Calculated properties

Formula; Symmetry; System; Method; Remark; Result
calcium rhodium cobalt phosphide (CaRhCoP2); I-4m2; -; PET-OMat-S (machine-learned potential); -; "elastic constant C44 79.25 GPa; Poisson's ratio (Hill average) 0.256; longitudinal speed of sound in a polycrystal 5.845 km/s; transverse speed of sound in a polycrystal 3.346 km/s; elastic Debye temperature 448.1 K"
SnMoS4; -; sheet; HSEsol; doubtful: the gap is so narrow that the bands may be crossed or inverted; computed smallest direct gap 0.371 eV
LiCdSeH; R-3m; -; PET-OMat-S (machine-learned potential); -; "elastic constant C44 11.37 GPa; Poisson's ratio (Hill average) 0.347; longitudinal speed of sound in a polycrystal 2.944 km/s; transverse speed of sound in a polycrystal 1.424 km/s; elastic Debye temperature 177.3 K"
cesium cadmium cobalt hydride (CsCdCoH6); P312; at 3 GPa; DFT-HSE06; -; volume 12.8 Å³ per atom